Simulation summary

## WBi2Ag2O7 (Cc)
HSE06 with spin-orbit coupling results
HSE06 band gap including spin-orbit coupling: 2.52 eV
valence-band-edge spin splitting calculated with HSE06: 25 meV
HSE06 k-linear spin-splitting coefficient at the VBM: 0.26 eV Å
HSE06 Rashba fraction of the VBM spin texture: 55 %
HSE06 VB-edge uniaxial spin fraction: 98 %
HSE06-calculated overall uniaxial share of spin polarisation at the valence band edge: 98 %